DFT results

Within HSE06 hybrid DFT, the O-site N dopant in amorphous InGaZnO (In/Ga/Zn = 5/1/6) (O site with original O–In bond lengths of 1.99, 2.19, 2.20 and 2.24 Å, EF at the CBM, referenced to ½N₂ and ½O₂) (remark: a learned potential made the glass; not checked against measurements, and a related check on crystals missed; one site in one model) is found to have a defect formation energy, q = +1 of 5.38 eV and a defect formation energy, q = -1 of 3.40 eV.

CH₃CH(CH₂)OH adsorbed on the Ir(111) surface was studied in r2SCAN+rVV10//rev-vdW-DF2 (remark: the same calculation in rev-vdW-DF2 missed its lab check), where its formation energy taking CH₄(g), H₂O(g) and H₂(g) as reference states equals 1.57 eV.

Within r2SCAN+rVV10//rev-vdW-DF2, Mo(cyclo[C(CH2CH2)CHCHCHCH]) adsorbed on Mo(110) (remark: the same calculation in rev-vdW-DF2 missed its lab check) is found to have an E_form (ref. Mo(s), CH₄(g), H₂(g)) of 6.62 eV.

Within r2SCAN+rVV10//rev-vdW-DF2, Ru(CH2CHCH2)(cod) adsorbed on Ru(0001) (cod: 1,5-cyclooctadiene) (remark: the same calculation in rev-vdW-DF2 missed its lab check) is found to have an E_form (ref. Ru(s), CH₄(g), H₂(g)) of 9.94 eV.

Within r2SCAN meta-GGA, Cl_i in amorphous Ga₂O₃ (site with chloride when q = -1, Cl–Ga bond lengths 2.30 and 2.56 Å, n-type limit with EF at the CBM, vs. 1/2 Cl₂) (remark: a learned potential made the glass; not checked against measurements; one site in one model) is found to have a defect formation energy, q = -1 of -0.87 eV.

Within rev-vdW-DF2, SiClOCH(CH2N(CH3)2)(CH3) adsorbed on Ni/Si-terminated NiSi(010) (axes b < a < c) (remark: this method missed its lab check; some starts fell apart, so it may be short-lived) is found to have a formation energy (against CH4(g), NH3(g), H2O(g), SiH4(g), HCl(g) and H2(g)) of 0.95 eV.

Within rev-vdW-DF2, cyclo[CH(SiH2)CHCHCHCH] adsorbed on Si-terminated C49-TiSi2(021) (axes a < c < b) (remark: this method missed its lab check) is found to have a formation energy taking SiH₄(g), CH₄(g) and H₂(g) as reference states of 4.62 eV.

an O vacancy near the interface of amorphous HfO2 on amorphous InGaZnO4 (2.8 Å into the amorphous InGaZnO4 from interface 2, at a site bonded to 1 Ga + 2 In + 1 Zn, Fermi level at the VBM of amorphous InGaZnO4, against O2 molecules) was studied in HSE06 hybrid DFT (remark: one site in one model; the defect moves or rebonds away from this site; not converged with the cell's size; a lower structure may be missing; not checked against measurements), where its formation energy (q = +2) equals -2.52 eV.